Compound & Space group & System & Theory & Remark & Result \\
\hline
2H-molybdenum disulfide & P6$_3$/mmc, no. 194 & phosphorus-hydrogen pair (P$_\text{S}$–H$_\text{i}$), 2H polytype, at the measured lattice, charge 0, C3v symmetry, atom: the defect's P, with 1 H and 3 Mo as neighbours & DFT (r2SCAN) & - & largest eigenvalue of the on-site force-constant matrix (all other atoms held fixed) 38.4 eV/Å²; middle eigenvalue of the on-site force-constant matrix with all other atoms held fixed 15.3 eV/Å²; self-force constant along the softest principal axis with the rest of the lattice frozen 15.1 eV/Å² \\
t-ZrO$_2$ (101) slab in vacuum (P42/nmc, 5 cation layers) & - & indexed in a 3.6 × 3.6 × 5.2 Å basis, double-sided NH$_3$ adsorption, 1 per side per 45 Å² cell & PBEsol on r2SCAN+rVV10 geometries & not checked against measurements & surface energy per unit area (mean of both faces, relative to the crystal and free NH3 at 0 K) 0.76 J/m^2; relative energy ΔE taking the bulk m-phase (P21/c) and isolated NH$_3$ at 0 K as zero 293.3 meV per cation; bulk energy of the parent phase with respect to monoclinic P21/c bulk 78.7 meV per cation; mean NH$_3$ uptake energy per molecule, relative to the adsorbate-free film (negative if downhill) -1.234 eV \\
wet-etch step in which aqueous H$_3$O⁺ cleaves the Si-Si bond of the Si cluster model SiH(SiH$_3$)$_2$-SiH$_3$ by acid hydrolysis & - & adduct-free direct pathway, 1 M etchant, 3 added explicit waters & PBE0-D3(BJ)/SMD//B3LYP-D4 & this method missed its lab check; the change with temperature is unreliable; probably too high, as the hydronium must stay beside the bond & log10 k (Eyring, per bond, k in s⁻¹, 80 °C, 1 M etchant) -16.5; log10 k (Eyring, per bond, k in s⁻¹, 160 °C, 1 M etchant) -12.9 \\
F solute at the bcc Mo Σ7 (321)[$\bar{1}$11] STGB & - & interstitial segregant, 5.38 atoms/nm² of boundary & r2SCAN + Landauer transport & this method missed its lab check on pure metals' clean boundaries; may not be converged & solute-induced increase in specific grain boundary resistance 0.335 fΩ m²; resistance-area product 1.10 fΩ m²; electron reflection coefficient R (mean) 56.7 %; Landauer–Büttiker conductance per unit area 0.5148 ×10¹⁵ S/m² \\
gas-phase dissociation InMe2(vinyl) → InMe(vinyl) + CH3 & - & - & ωB97M-V//ωB97X-D3(BJ) & not checked against measurements & BDE(0 K) 2.76 eV \\
the reaction CH2CH* → C2H2* + H* on Al-terminated RuAl(100) & - & - & harmonic transition-state theory on rev-vdW-DF2 & this method missed its lab check on barriers & log10 k$_{fwd}$ (s⁻¹) at 200 °C 1.7; log10 k$_{fwd}$ (s⁻¹) at 300 °C 3.5; log10 k$_{fwd}$ (s⁻¹) at 400 °C 4.7; lg(k$_{rev}$/s⁻¹) at 300 °C, site-normalised, unit coverages 6.7 \\
decomposition of chemisorbed or physisorbed CH$_2$CHCC to surface-bound CHCHCC and H on Al/Co-terminated CoAl(110) & - & - & optB88-vdW//rev-vdW-DF2 & the same calculation in rev-vdW-DF2 missed its lab check & forward activation barrier from the adsorbed reactant 0.21 eV \\
amorphous In-Ga-Zn oxide (In:Ga:Zn = 1:1:4) & - & Zn atom (neighbours O at 1.92, 1.95 and 1.96 Å; nearest metal Ga at 2.70 Å; 1.92 Å from the defect) at an O vacancy (charge +1; the missing O was bonded to 1 In and 2 Zn; nearest metals Zn at 1.8 Å, In at 1.9 Å, Zn at 1.9 Å, Zn at 2.9 Å and In at 3.0 Å) & LAK on r2SCAN geometries & a learned potential made the glass; this form is never the stable one in HSE06 & spin-up minus spin-down s-electron count in the atomic PAW sphere 0.008 electrons; p component of the local spin magnetization in the PAW sphere 0.026 electrons; d-projected spin population within the atomic PAW sphere 0.017 electrons \\
Si(100)-(2×1), with one Cl on each dimer atom & - & surface Cl atom (bonded to Al of the adsorbate; 2.8 Å above the adsorbate-free surface's top heavy atom) beside reacted AlEt3 (split into C4H10AlCl (with Cl from the slab, with no bond to the surface) and C2H5 (on Si)), coverage 0.85 per nm² & r2SCAN+rVV10 & other products may be lower & chlorine–aluminum bond distance to the adsorbate 2.13 Å \\
amorphous InGaZnO$_4$ & - & O atom (bonded to 1 In, 1 Ga and 1 Zn; 2.42 Å from the defect) at interstitial H (charge +1; as a hydroxyl; nearest metals Ga at 2.6 Å, In at 2.6 Å, Zn at 2.6 Å, Zn at 2.9 Å and Ga at 3.2 Å) & DFT (r2SCAN) & not checked against measurements; a learned potential made the glass; includes a lasting rearrangement of the glass; without the cell's charged background, about 0.2 eV higher per unit of positive charge; with the core hole its sign may differ & initial-state O 1s core-level binding energy shift relative to the O average in the defect-free film -0.21 eV; initial-state O 1s core-level binding energy shift relative to the same atom in the defect-free structure -0.09 eV \\
gas-phase dissociative ionization e⁻ + Mo(OEt) → Mo⁺ + OEt + 2 e⁻ & - & - & CCSD(T)//ωB97X-D3(BJ) & not checked against measurements; a structure keeps a stray imaginary mode & thermodynamic energy threshold E$_{thr}$ at 0 K 10.15 eV \\
amorphous SiO$_2$ film surface with an areal OH density of 4.1/nm² & - & reaction [C5H9O2]* + MoO2Cl2 → Cl* + [C5H9O2]MoO2Cl at a full inhibitor layer of pivalic acid (bound by tBuCOOH + OH* → C5H9O2* + H2O; 2.8 per nm²), less one molecule per cell,, 1.45 nm² periodic slab model & ωB97M-V//r2SCAN+rVV10 & not checked against measurements; one patch of a glass that a learned potential made; the slab has a lower form & apparent activation energy relative to the separated reactants 0.98 eV; E$_a$ from the adsorbed state 1.69 eV; reaction energy before product desorption, relative to the separated reactants 0.47 eV; overall reaction energy, separated reactants to separated products 0.45 eV \\
β-Ga2O3 & C2/m & P on O's site, threefold (two tetrahedral Ga neighbors) O site, charge -1, P relaxed off the site, no free-carrier scattering, 1e20 defects/cm³ & PBEsol (partly with r2SCAN force constants) + T-matrix and Boltzmann transport & the same calculation in r2SCAN missed its lab check on dopants that give free carriers; the longest shear waves are probably too slow & average inverse relaxation time for phonon-defect scattering at 1 THz (mass term only) 0.0040 ns⁻¹ \\
MoSi2 & I4/mmm & free-standing 0.68 nm thick (110) film, 3 atomic layers, with 5.6 F atoms/nm² adsorbed in an ordered layer on the top face, 300 K, current along [1-1-1], by projection on atomic spheres & DFT (r2SCAN) & - & ballistic conductance fraction on the F adatoms 2.1 %; layer-resolved ballistic conductance fraction (layer 1 from the top, mixed Mo–Si plane) 47.0 %; layer-resolved ballistic conductance fraction (layer 2 from the top, mixed Mo–Si plane) 8.1 %; layer-resolved ballistic conductance fraction (layer 3 from the top, mixed Mo–Si plane) 42.8 % \\
bare TiN(100) vs. amorphous SiO$_2$ (4.1 OH nm⁻²) & - & initial uptake of WCl5 after the inhibitor acetylacetone (enol) (100 Pa; a full layer wherever it stays), partial pressure of the precursor: 10 Pa & transition-state theory on optB88-vdW//r2SCAN+rVV10 (no better than guessing on published processes) & r2SCAN+rVV10 missed its lab check on sticking probabilities; first steps on ideal surfaces, not a film's selectivity; one patch of a glass that a learned potential made; the limits are for a further step that takes 1 s or no time; the slab has a lower form; this approach missed its lab check on selectivity & lower-bound estimate of the decadic logarithm of the uptake-rate ratio of TiN(100) to SiO$_2$ at 250 °C -12.8; lower-bound estimate of the decadic logarithm of the uptake-rate ratio of TiN(100) to SiO$_2$ at 400 °C -11.3; lower-bound estimate of the decadic logarithm of the uptake-rate ratio of TiN(100) to SiO$_2$ at 550 °C -11.1; upper bound on log10(r_TiN(100)/r_SiO$_2$) at 250 °C 0.1; upper bound on log10(r_TiN(100)/r_SiO$_2$) at 400 °C -7.3; upper bound on log10(r_TiN(100)/r_SiO$_2$) at 550 °C -6.5 \\
gas-phase dissociative electron attachment e⁻ + c-Si5H10 → H9Si5 (SMILES [SiH]1[SiH2][SiH2][SiH2][SiH2]1) + H⁻ & - & parent molecule: cyclopentasilane & CCSD(T)//ωB97X-D3(BJ) & not checked against measurements & thermodynamic energy threshold E$_{thr}$ at 0 K 2.92 eV \\
CH adsorbed on Si-terminated MnP-type RhSi(011) (axes b < a < c) & - & - & rev-vdW-DF2 & - & shortest adsorbate-to-substrate C–Si bond distance 1.90 Å; shortest adsorbate-to-substrate C–Rh bond distance 2.17 Å; d(C–H) in the adsorbate 1.10 Å \\
amorphous oxide with a metal composition of In:Ga:Zn = 4:2:3 & - & O atom (bonded to 3 In and 1 Zn; 3.03 Å from the defect) at an O vacancy holding one H (charge +1; as H on metal; the missing O was bonded to 3 In and 1 Zn; nearest metals In at 1.9 Å, Zn at 2.0 Å, In at 2.5 Å, In at 3.1 Å and Zn at 3.5 Å) & LAK on r2SCAN geometries & such values missed their lab check; a learned potential made the glass & NQCC C_Q for ¹⁷O -3.35 MHz \\
solid In(C6H14NS)2Cl (C6H14NS has SMILES CN(C)CC(C)(C)[S-]) & - & molecular crystal, space group P212121, 4 formula units per primitive cell & rev-vdW-DF2 & this method missed its lab check on differences between like compounds; this functional's sublimation energies depend on the pseudopotentials & static sublimation energy without vibrational contributions 135.6 kJ mol⁻¹; enthalpy of sublimation at 298 K, estimated as the static sublimation energy minus 2RT 130.6 kJ mol⁻¹; negative of the intermolecular contribution to the lattice energy (−U$_{inter}$) 141.4 kJ mol⁻¹; negative of the intramolecular strain energy in the crystal -5.9 kJ mol⁻¹ \\
an isolated pair of neutral Fe and Lu atoms & - & lowest electronic state found, head-on collision, by centre-of-mass energy & scalar-relativistic CCSD(T) & not checked against measurements; less sure, as one determinant describes the pair poorly & classical turning point at 1 eV 1.796 Å; classical turning point at 3 eV 1.664 Å; classical turning point at 10 eV 1.448 Å \\
SiO$_2$/Si(110) interface & - & O atom (bonded to 2 Si at 1.63 to 1.67 Å with an angle of 127°; 3.3 Å from the defect's centre; 0.9 Å into the amorphous SiO2 from the interface) at a Si dangling bond (backed by three Si, a centre of the Pb family) (charge 0; spin moment 1 μB; 0.9 Å into the Si from the interface) in a stack & PBEsol ΔSCF on HSE06 geometries & atoms' shifts narrowly missed their lab check; one small model of the interface; the mean of any spin-split line & O 1s core-level shift relative to the same atom in the defect-free structure -0.02 eV \\
freestanding (111)-oriented monoclinic Hf$_{0.5}$Zr$_{0.5}$O$_2$ (P21/c) thin film with a thickness of 8 cation layers & - & Hf/Zr alternating plane by plane, after adsorption of 4 H$_2$O per side per 49 Å² cell & one-shot HSE06 on r2SCAN+rVV10 orbitals and geometries & this method missed its lab check; sensitive to the arrangement of H; the k-mesh can miss a band edge & depth of the bulk valence band maximum below the higher of the two surface vacuum levels 7.17 eV; bulk-based ionization potential (IP) of the surface with lower E$_{vac}$ 7.03 eV \\
reaction Co(CH$_2$CHCH)* → Co* + CH$_2$CHCH* on Si-terminated CoSi$_2$(111) & - & - & harmonic transition-state theory on r2SCAN+rVV10//rev-vdW-DF2 & the same calculation in rev-vdW-DF2 missed its lab check on barriers; the barrier may be too low, as DFT didn't follow the whole path & log10 k$_{fwd}$ (s⁻¹) at 200 °C 7.3; log10 k$_{fwd}$ (s⁻¹) at 300 °C 8.3; log10 k$_{fwd}$ (s⁻¹) at 400 °C 9.0; lg(k$_{rev}$/s⁻¹) at 300 °C, site-normalised, unit coverages 6.3 \\
gaseous SiFI & - & name: fluoroiodosilylene & ωB97X-D3(BJ) & - & Si Hirshfeld charge 0.31 e; F Hirshfeld charge -0.20 e; I Hirshfeld charge -0.11 e \\
reactant complex of the gas-phase insertion Al(CH3CH(CH3)O)(CH3)2 + SiCl2 → Al(CH3CH(CH3)O)(SiCl2CH3)(CH3) & - & spin singlet & ωB97M-V//ωB97X-D3(BJ) & not checked against measurements & H$_{rel}$ (298 K, separated reactants as zero) -62.8 kJ mol⁻¹ \\
amorphous InZnO_x (In/Zn = 2/1) & - & O atom (bonded to 3 In; 3.95 Å from the defect) at interstitial H (charge -1; as H on metal; nearest metals Zn at 1.6 Å, Zn at 1.7 Å, In at 3.0 Å, Zn at 3.3 Å and In at 3.4 Å) & HSE06 on r2SCAN geometries & such values missed their lab check; a learned potential made the glass; usually not the lowest form at this charge & NQCC C_Q for ¹⁷O 4.02 MHz \\
transition state in the aqueous oxidation of the Si-B bond of SiH2(OH)-BH3⁻ (a cluster model of boron-doped silicon) by peracetic acid & - & 3 further explicit waters, etchant at 1 mol/L, one-step oxidation; at this point: Si-O forms, B-O forms, Si-B breaks and O-O breaks & B3LYP-D4/C-PCM & - & interatomic distance r(Si-B) for the bond to the departing group 2.055 Å; magnitude of the imaginary vibrational frequency 585 1/cm; Si···O distance for the bond being formed 2.320 Å; angle between the forming bond and the leaving-group bond 72 degrees \\
heavily doped InP (F-43m) with 3.12% substitution of P by C ([C] = 6.1×10²⁰ cm⁻³) & - & without spin-orbit coupling, r2SCAN+rVV10 cell size and shape kept as before doping, periodically spaced neutral dopants & HSE06 on r2SCAN geometries & not checked against measurements & carrier group velocity at the Fermi surface divided by that of the pristine host band, corrected for the array's zone folding 0.98; spectral weight of the unfolded band at the Fermi surface 99 %; fraction of the band's weight on carbon at the Fermi surface 2.6 %; pre-doping band weight on the replaced atom at E$_F$ 2.3 % \\
gas-phase ion-pair formation e⁻ + SiMe3(OEt) → SiMe3⁺ + OEt⁻ + e⁻ & - & - & ωB97M-V//ωB97X-D3(BJ) & not checked against measurements & thermodynamic energy threshold E$_{thr}$ at 0 K 9.56 eV \\
P_Al substitution at the CSL Σ5 (310)[001] symmetric tilt boundary in θ CuAl$_2$ & - & A = 0.91 nm² per solute & RPBE & not checked against measurements & free-surface minus interface segregation energy per solute atom (Rice-Wang, negative = embrittling), with the most stable site on either fracture surface -0.50 eV \\
otherwise clean Ge(001)-2×1, strained by −1.5% in its plane & - & reaction Cl* + H* → HCl(g) (recombinative desorption) at the two atoms of one dimer (Ge-Cl and Ge-H), 2.48 nm² cell & r2SCAN+rVV10 & - & transition-state interatomic distance of the Cl–H bond made in the reaction 1.43 Å; transition-state interatomic distance of the Ge–H bond broken in the reaction 2.03 Å; transition-state interatomic distance of the Ge–Cl bond broken in the reaction 2.61 Å; lower bound on ν$_{imag}$ at the transition state 158 1/cm \\
Mg in place of Ga paired with Hf in place of Ga at the 180° domain wall on (10-10) in wurtzite GaN & - & the zigzag inversion boundary IDB*, charge 0, defect at (0.333, 0.667, 0) and (-0.333, 0.333, -0.5) of the non-polar parent's cell, one defect per 99 Å² of wall & PBEsol on r2SCAN+rVV10 geometries & not checked against measurements & absolute value of the defect energy difference between the two domains 0.023 eV \\